DFT results

According to r2SCAN, Zr3Au2In [P4/mmm] has a DOS near E_F (about ±0.4 eV) of 0.860 states/eV per atom.

According to SOGGA, a W-for-vanadium substitution in Ta2VFe3 [R-3m, #166] (1 out of 4) has a DOS near E_F (about ±0.4 eV) of 1.221 states/eV per atom, a spin polarization near the Fermi level of -14.84 %, a net spin magnetisation per cell of 13.86 μ_B and a highest spin magnetic moment among all atomic sites of 1.340 μ_B.

At the r2SCAN level, Ru substituting for Co (8-fold site) in MnCo4Ga3 [R-3m] (1 in 16) (remark: doubtful: the average over energy may be far from the value at the Fermi level itself, and can even change the other way) shows a DOS near E_F (about ±0.4 eV) of 0.550 states/eV per atom and a spin polarization near the Fermi level of 8.34 %.

At the BEEF-vdW level, Ca8CuNi3 [Pm] shows a DOS near E_F (about ±0.4 eV) of 0.802 states/eV per atom.